DFT (r2SCAN) gives Sr5Ca2Sn3N2 [Cmmm] a density of states at the Fermi level of 0.18 per eV per atom.
DFT (r2SCAN) predicts that Ni6GaSn [P-6m2] has a mean atomic volume of 11.8 A^3/atom.
DFT (r2SCAN) predicts that La2MgRh3Sn4 [P-4m2] has an unscreened Drude plasma energy of 3.77 eV, a lowest of the three principal unscreened plasma energies of 2.20 eV, a lowest plasmon energy of 13.39 eV, a localised surface plasmon Q factor (−ε1/ε2) for 633 nm light of 0.07, a total solar absorptance of an opaque surface of 44 % and a T_lum (film thickness 10 nm) of 35 %.
DFT (r2SCAN) gives SrPdSn2 [R-3m] a mean Bader charge on strontium atoms of 1.38 e, a mean Bader charge on palladium atoms of -0.85 e and a mean Bader charge on tin atoms of -0.26 e.
DFT (r2SCAN) predicts that La3In3Ga [C2/m] has a mean Bader charge on lanthanum atoms of 1.29 e, a mean Bader charge on indium atoms of -1.03 e and a mean Bader charge on gallium atoms of -0.80 e.
DFT (r2SCAN) gives CsLiMnSe2 [I-4m2] a mean combined spin moment of each Mn atom and the polarization it induces of 4.85 μB.
hybrid DFT (HSE06) gives Cs3PaF8 [I4/mmm] a calculated minimum vertical gap between the valence and conduction bands of 6.77 eV, a calculated energy gap including spin-orbit interaction of 6.55 eV and a calculated direct gap Eg,dir with spin-orbit coupling included of 6.57 eV.
DFT (r2SCAN) gives HfAuZn2 [F-43m] a 5d-projected electron count per Hf site in the occupied bands of 3.8, a hafnium 5d band centre (filled states only, Fermi level at zero) of -3.12 eV, a 5d-projected electron count per Au site in the occupied bands of 9.5, a gold 5d band centre (filled states only, Fermi level at zero) of -5.94 eV, a 3d-projected electron count per Zn site in the occupied bands of 10 and a zinc 3d band centre (filled states only, Fermi level at zero) of -8.03 eV.
r2SCAN+rVV10 gives Ag2CdBr2Cl2 [Pmn21] a shortest Cd–Cl distance of 2.50 Å, a shortest Ag–Cl distance of 2.53 Å and a shortest Cd–Br distance of 2.57 Å.
r2SCAN+rVV10 predicts that C15H24CrN3 [R3] has a 2p-projected electron count per C site in the occupied bands of 3.0 and a band center ε_2p − E_VBM of occupied C states of -4.49 eV.
r2SCAN+rVV10 gives Cs2Na3TlI6 [C2/m] a mean atomic volume of 41.2 A^3/atom.
r2SCAN+U gives VP3O9 [Cc] a bandgap pressure coefficient αP of 0.8 meV/GPa, a calculated band gap volume deformation potential of -0.04 eV, a calculated direct-gap volume deformation potential aV of -0.01 eV, a volume dependence of the magnetic moment, ∂ln m/∂ln V of -0.05 and a bulk modulus B of 56.4 GPa.
r2SCAN+rVV10 gives Rb3Pb2CeSe6 [C2/m] a 4f-projected electron count per Ce site in the occupied bands of 1.0, a cerium 4f band centre (filled states only, Fermi level at zero) of -0.79 eV, a 4p-projected electron count per Se site in the occupied bands of 4.7 and a selenium 4p band centre (filled states only, Fermi level at zero) of -1.51 eV.
DFT (r2SCAN) gives Zn2MnN3 [Cmc2_1] an electron effective mass along c of 1.1 m0, an electron effective mass along a of 3.0 m0 and a me* along b of 8.9 m0.
r2SCAN+U gives Ce4MgTi3O12 [P-1] a shortest Ti–O distance of 1.96 Å, a shortest Mg–O distance of 2.05 Å and a shortest Ce–O distance of 2.36 Å.
DFT (r2SCAN) predicts that Ba8IrAu2Zn [P2/m] has a mean atomic volume of 48.0 A^3/atom.
DFT (r2SCAN) predicts that SrMg2CoGa [P4/mmm] has a wavelength at the reflectance minimum of 540 nm and a reflectivity at the dip of 44 %.
DFT (r2SCAN) gives Ca6Pd2AuN [P2_1/c] a ρλ along the worst axis of 39.7 ×10⁻¹⁶ Ω m².
r2SCAN+rVV10 gives RbErMgCl6 [P-31c] an electron eff. mass (ab plane) of 2.2 m0 and an electron effective mass along c of 26 m0.
r2SCAN shifted to the HSE06 gap gives Ag3AuF6 [P2_1/c] a calculated absorption edge offset above Eg of 0.09 eV, a photon energy hν at the 10 per micron onset of direct absorption of 2.38 eV, an absorption coefficient at 589 nm from direct transitions of 0.00 per μm and an ideal solar cell efficiency η (thickness L = 0.5 μm, direct absorption) of 17.1 %.
DFT (r2SCAN) predicts that Ag3AuIn2 [Cmmm] has an imaginary part of the interband dielectric function at 0.5 eV of 40, an imaginary part of the interband dielectric function at 0.75 eV of 36, an imaginary part of the interband dielectric function at 1 eV of 32, an imaginary part of the interband dielectric function at 1.25 eV of 25, an imaginary part of the interband dielectric function at 1.5 eV of 20 and an imaginary part of the interband dielectric function at 2 eV of 11.
DFT (r2SCAN) gives Y2Pd2Cu15 [R-3m] a ρλ along the worst axis of 16.4 ×10⁻¹⁶ Ω m².
DFT (r2SCAN) predicts that ScHf5N4 [C2/m] has a stiffness coefficient c11 of 387 GPa, a stiffness coefficient c12 of 122 GPa, a stiffness coefficient c13 of 146 GPa, a stiffness coefficient c22 of 398 GPa, a stiffness coefficient c23 of 85.0 GPa and a stiffness coefficient c33 of 342 GPa.
r2SCAN+SOC gives TlAgIn2Cl8 [R-3] a VB spin splitting of 0.00 meV, a spin-splitting parameter α of the valence band of 0.00 eV Å, a spin splitting ΔCB of 0.00 meV and a conduction-band spin-splitting constant α of 0.00 eV Å.